When Pb4S3Se [Pmmm] (-3.6% biaxial strain in (001), no Poisson relaxation) is calculated with DFT-r2SCAN, the strain energy per atom is 32.57 meV/atom and the ⟨σ∥⟩ (tension positive) is -5.701 GPa.